Computed values

| Formula | Case | Theory | Shortest Na–S bond length, q = +2 [angstrom] | off-center displacement of Na (charge state +2) [angstrom] | Shortest Na–S bond length, q = 0 [angstrom] | off-center displacement of Na (charge state 0) [angstrom] | Shortest Na–S bond length, q = -2 [angstrom] | off-center displacement of Na (charge state -2) [angstrom] |
|---|---|---|---|---|---|---|---|---|
| stibnite (Sb2S3) | Na at the Sb position (Na_Sb), on the 4c site with 6 S neighbours at a mean 2.84 Å | DD-RSH-CAM | 2.69 | 1.69 | 2.79 | 0.69 | 2.80 | 0.27 |